{"formula": "Sc2Ge2Te5", "sg": "#156", "case": "P3m1 ordering, 29% unlike pairs", "xc": "rev-vdW-DF2", "density [g/cm³]": 5.711, "mean distance to the nearest neighbour [Å]": 2.865, "lattice constant a [Å]": 4.093, "lattice constant c [Å]": 35.00}
{"formula": "TaSbO5", "sg": "#65", "xc": "r2SCAN meta-GGA", "density [g/cm³]": 4.934, "mean distance to the nearest neighbour [Å]": 1.899, "lattice constant a [Å]": 7.456, "lattice constant b [Å]": 9.284, "lattice constant c [Å]": 7.442, "mean distance from the Sb site to its 5 nearest neighbours [Å]": 1.907}
{"formula": "RbInTe2", "sg": "#140", "xc": "DFT (PBE)", "density [g/cm³]": 4.923, "mean distance to the nearest neighbour [Å]": 3.080, "lattice constant a [Å]": 9.042, "lattice constant c [Å]": 7.516, "mean distance from the Rb site to its 10 nearest neighbours [Å]": 3.834}
{"formula": "Pb7S6Se", "sg": "#160", "xc": "DFT (PBE)", "density [g/cm³]": 5.696, "mean distance to the nearest neighbour [Å]": 2.793, "lattice constant a [Å]": 4.215, "lattice constant c [Å]": 97.86, "mean distance from the Pb site to its 4 nearest neighbours [Å]": 2.917}
{"formula": "B1 ScN", "case": "biaxially strained by +1.6% in the (001) plane", "experiment": "unstrained ScN (cubic, Fm-3m): density = 4.21 g/cm³ (theoretical (fully dense) density)", "xc": "DFT (PBEsol)", "density [g/cm³]": 4.274, "mean distance to the nearest neighbour [Å]": 2.219, "shortest distance from Sc to its first shell of neighbours [Å]": 2.219, "longest distance from Sc to its first shell of neighbours [Å]": 2.272, "strain normal to the (001) plane [%]": -0.771}
{"formula": "GaB5N5P", "sg": "#156", "xc": "r2SCAN+D3(BJ)", "density [g/cm³]": 3.096, "mean distance to the nearest neighbour [Å]": 1.633, "lattice constant a [Å]": 2.572, "lattice constant c [Å]": 21.04, "mean distance from the Ga site to its 3 nearest neighbours [Å]": 1.899}
{"formula": "Hg2Ga2SSe3", "sg": "#156", "xc": "PBE+D3(BJ)", "density [g/cm³]": 7.044, "mean distance to the nearest neighbour [Å]": 2.547, "lattice constant a [Å]": 3.722, "lattice constant c [Å]": 15.90, "mean distance from the Hg site to its 4 nearest neighbours [Å]": 2.685}
{"formula": "bcc Fe", "experiment": "density = 7.8 g/cm³ (99.98% pure), a = 2.867 Å (α, bcc)", "xc": "DFT (PBE)", "density [g/cm³]": 8.062, "mean distance to the nearest neighbour [Å]": 2.463, "lattice constant a [Å]": 2.844, "mean distance from the Fe site to its 8 nearest neighbours [Å]": 2.463}
{"formula": "VWSe4", "sg": "#187", "xc": "PBE+D3(BJ)", "density [g/cm³]": 7.797, "mean distance to the nearest neighbour [Å]": 2.507, "lattice constant a [Å]": 3.285, "lattice constant c [Å]": 12.55, "mean distance from the V site to its 6 nearest neighbours [Å]": 2.478}
{"formula": "Hg2Zn2S3Se", "sg": "#156", "xc": "DFT (PBEsol)", "density [g/cm³]": 6.363, "mean distance to the nearest neighbour [Å]": 2.406, "lattice constant a [Å]": 4.008, "mean distance from the Hg site to its 4 nearest neighbours [Å]": 2.535}
{"formula": "In4TeSe2S", "sg": "P3m1", "xc": "PBE+D3(BJ)", "remark": "doubtful", "density [g/cm³]": 5.397}
{"formula": "NiAs2", "sg": "#225", "case": "+0.5% [110] uniaxial strain", "experiment": "unstrained NiAs2 (phase not stated): density = 7.1 g/cm³", "xc": "DFT (PBEsol)", "density [g/cm³]": 7.159, "mean distance to the nearest neighbour [Å]": 2.499, "shortest distance from Ni to its first shell of neighbours [Å]": 2.499, "longest distance from Ni to its first shell of neighbours [Å]": 2.510, "mean transverse strain [%]": -0.193}